ruthenium (P63/mmc), Ca replacing Ru at the peak of the γ-surface path for a 1/3[-12-10] displacement on (10-10)
functional: r2SCAN meta-GGA
QTAIM charge of Ca in the site adjacent to the fault plane: 1.18 e
shortest interatomic distance from Ca at the site adjacent to the fault plane (closest site): 2.571 angstrom
Bader charge on Ca in the bulk-like region far from the fault: 1.14 e
distance between Ca and its closest neighboring atom, far from the fault: 2.737 angstrom
ΔV_rel at a site remote from the fault plane: 8.1 Å^3

Ca adatom on free-standing h-BN monolayer containing a four-atom nanopore (one N and its three nearest neighbours) with O in place of its 6 rim atoms, in its adsorbed configuration
functional: r²SCAN+rVV10
Bader partial charge of calcium: 0.72 e
Hirshfeld magnetic moment of Ca: 0.00 Bohr magnetons
net spin magnetization: 0 Bohr magnetons
minimum Ca–O separation: 2.54 angstrom
minimum Ca–B separation: 2.96 angstrom